DFT results

We ran MACE-MPA-0 (machine-learned potential) on CsInZnSe₂ [Cmme, No. 67] and found that its heat of formation is -0.66 eV/atom.
We ran GGA-PBEsol on Mn₆Fe₃Co₂Ni [Cm, No. 8] (Cm-ordered, unlike-pair fraction 33%) and found that its heat of formation is -0.03 eV/atom.
When LuPt5 [P6/mmm] is calculated with SCAN (remark: doubtful: it includes the strain energy of another functional's geometry), the heat of formation is -0.73 eV/atom.
When SrCu₄Sn₂ [I4/mcm, No. 140] is calculated with HSE, the heat of formation is -0.28 eV/atom.
When SrNi₂Pb₂ [I4/mmm, No. 139] is calculated with GGA-PBEsol, the heat of formation is -0.14 eV/atom.
We ran LDA on BaSiAs₂O₈ [C2/m, No. 12] (remark: doubtful: it includes the strain energy of another functional's geometry) and found that its heat of formation is -2.21 eV/atom.
We ran optB88-vdW on Ta₂Nb₃Au [Cmmm, No. 65] (remark: doubtful: it includes the strain energy of another functional's geometry) and found that its heat of formation is -0.04 eV/atom.
When TiOF₂ [P4/mmm, No. 123] is calculated with r²SCAN, the heat of formation is -3.48 eV/atom.